DFT results

Crystal  Symmetry  Method  Elongation ratio of the Wulff shape
HfZrO₄  No. 4  r2SCAN  1.01